(112)-oriented WFe2CoP2 surface in Pmn2_1 by DFT-r2SCAN -> E_surf 1.79 J m⁻²
(10-10)-oriented Mn2Fe2Co surface in R3m by DFT-r2SCAN -> E_surf 2.25 J m⁻²
(30-31)-oriented Co3Ni4Pt surface in P-6m2 by DFT-r2SCAN -> E_surf 2.26 J m⁻²
Mn2IrPt in Cmmm, (021) surface by DFT-r2SCAN -> E_surf 2.06 J m⁻²
(0001)-oriented PdGaAl surface in R-3m by DFT-r2SCAN -> E_surf 0.92 J m⁻²
(20-3)-oriented Y3FeNi surface in C2/m by DFT-r2SCAN -> E_surf 0.92 J m⁻²
(01-12)-oriented ScHfMnCo3 surface in R3m by r2SCAN+rVV10 -> E_surf 2.48 J m⁻²
(10-11)-oriented Co3Si5 surface in R-3m, no spin by DFT-r2SCAN -> E_surf 1.74 J m⁻²
(311)-oriented Sr2CoPd6 surface in Fm-3m by DFT-r2SCAN -> E_surf 1.29 J m⁻²
(101)-oriented HgSnAs2 surface in I-42d by DFT-r2SCAN -> E_surf 0.39 J m⁻²
(10-13)-oriented Nb33B6N14 surface in P321 by DFT-r2SCAN -> E_surf 2.78 J m⁻²
Y2Co3Ru in R-3m, (10-11) surface by DFT-r2SCAN -> E_surf 1.58 J m⁻²
(102)-oriented MgSb2S4 surface in Pnma by r2SCAN+rVV10 -> E_surf 0.41 J m⁻²
(0001)-oriented GdIBr surface in P6_3mc by r2SCAN+rVV10 -> E_surf 0.12 J m⁻²
(112)-oriented MnFe3PtB4 surface in P4_2mc by DFT-r2SCAN -> E_surf 1.91 J m⁻²
(111)-oriented Ba4Be3Si20 surface in Pm-3n by DFT-r2SCAN -> E_surf 0.91 J m⁻²